{"formula": "Cs2SnGeBr4Cl2", "sg": "Pmmm", "xc": "PBE+D3", "hole conductivity effective mass (directional harmonic mean) [mₑ]": 0.060}
{"formula": "Mg2Zn2Si4P5N3", "sg": "P1", "xc": "HSE06 hybrid DFT", "calculated bandgap energy [eV]": 1.97}
{"formula": "ordered Zr0.25Ti0.75O2", "sg": "Cmmm", "case": "(010) surface, 9.8-Å-thick slab", "xc": "r2SCAN meta-GGA", "electron affinity (EA) [eV]": 5.46}
{"formula": "Zr3HfO8", "sg": "Amm2", "xc": "HSE06 hybrid DFT", "calculated largest gap near E_F [eV]": 5.772, "calculated HOMO-LUMO energy gap ΔE_HL [eV]": 5.772}